hybrid DFT (HSE06) run on Hf4NiGa (space group P4/mcc) finished: density of states within about 0.4 eV of the Fermi level = 0.829 states/eV per atom
hybrid DFT (HSE06) run on ScB3N4 (space group P-43m) finished: volume = 7.7 Å³/atom
GW (G0W0@PBEsol) run on AsCl3 (space group R-3), at 1.5 GPa finished: calculated smallest direct gap = 5.631 eV
DFT-PBEsol run on Pd3Sn (space group Fm-3m), on the lattice of Li3Sn finished: density of states within about 0.2 eV of the Fermi level = 0.468 states/eV per atom, mean Fermi velocity = 7.594 10⁵ m/s, elastic constant C11 = 97.06 GPa, elastic constant C12 = 114.0 GPa, elastic constant C44 = 52.50 GPa